Calculated properties

formula  theory  Rsh [Ω/sq]  surface active concentration C_act [10¹⁹ cm⁻³]
boron-doped silicon (2×10¹⁸ cm⁻³) topped by 40 nm doped with phosphorus to 4×10²⁰ cm⁻³, after a drive-in of 0.001 s at 1200 °C  Ours   (PBEsol)  129  32.5
34 nm of Si with 4×10²⁰ cm⁻³ As on 1×10¹⁸ cm⁻³ B, after 0.01 s at 1250 °C with 3 times the interstitials  Ours   (PBEsol)  161  25.4